formula & symmetry & system & theory & remark & result & experimental value \\
\hline
TaN & - & (10-10) film, about 8 Å thick & DFT (r2SCAN) & - & work function Φ 4.47 eV & - \\
CaTiN2 & I-42d, #122 & - & DFT-LDA & - & enthalpy of formation -1.67 eV atom⁻¹ & - \\
BaS2 (barium disulfide) & C2/c, #15 & neutral oxygen interstitial, supercell size: 24 atoms, chemical potential limit: S-rich & RPBE & doubtful: it includes the strain energy of another functional's geometry & E_form -0.86 eV & - \\
HfSnSi2O8 & Cmm2, #35 & - & DFT (PBE) & - & cell parameter a 6.383 angstrom; length of lattice vector b 6.434 angstrom; unit-cell parameter c 5.989 angstrom & - \\
Ta4WC5 & Immm, #71 & - & DFT (PBEsol) & - & D(E) averaged from about 0.2 eV below to about 0.2 eV above EF 0.367 states/eV per atom & - \\
Ca2SnGe2 & P4/mbm & - & DFT (r2SCAN) & - & D(E) averaged from about 0.4 eV below to about 0.4 eV above EF 0.356 states/eV per atom & - \\
ordered Si0.5Ge0.5C(100) surface & P-4m2, #115 & H-terminated 11.0 Å slab & SCAN & doubtful: it includes the strain energy of another functional's geometry & surface formation energy with respect to the bulk and H2 molecules -0.236 J m-2 & - \\
C15 CaAl2 & Fd-3m, #227 & substitutional zirconium impurity at the calcium site, 12.5% Zr-doped & DFT (r2SCAN) & - & cell parameter a 7.904 angstrom; average distance from the dopant site to its 16 nearest neighbors 3.261 angstrom; change in average atomic volume -2.829 % & - \\
Sn2GeSi5 & P-42m & - & DFT (r2SCAN) & - & computed widest DOS gap near the Fermi level EF 0.426 eV; computed electronic gap between occupied and empty levels 0.426 eV & - \\
ordered AlSe0.75S0.25 & P3m1, #156 & substitutional cadmium impurity at the aluminum site (site 2 of 4), substituted fraction x = 1/16 & PBE+D3(BJ) & doubtful: the moment doesn't fit the electron count, so bands are partly filled on this k-mesh & net spin magnetic moment per cell 0.556 Bohr magnetons; largest single-site spin moment (m_max) 0.022 Bohr magnetons & - \\
rock-salt HfC & Fm-3m & neutral B interstitial, 32-atom cell, Hf-rich & DFT-LDA & doubtful: it includes the strain energy of another functional's geometry & E_form 2.19 eV & - \\
Cd2MgHgS2Se2 & Pm & - & PET-OMat-S (machine-learned potential) & - & mixing energy relative to CdMgSSe and CdHgSSe in the P3m1 structure 1.749 meV/atom & - \\
KTaO3 (potassium metatantalate) & R3m, #160 & - & hybrid DFT (HSE06) & - & computed energy band gap 3.51 eV & KTaO3 (perovskite, cubic, Pm-3m): band gap = 3.65 eV (77 K, second of two analyses, Faraday effect) \\
ThTe3 & P21/m & sheet, 2 layers & r2SCAN+D3(BJ) & - & cleavage energy Ecl 0.30 J m-2 & - \\
Hf2ZrCN2 & P-3m1, #164 & - & DFT (PBE) & - & D(E) averaged from about 0.4 eV below to about 0.4 eV above EF 0.287 states/eV per atom & - \\
ordered Al0.75In0.25P & P-43m, #215 & - & DFT (PBEsol) & doubtful: it includes the strain energy of another functional's geometry & mixing energy relative to InP and AlP in the F-43m structure 8.458 meV/atom & - \\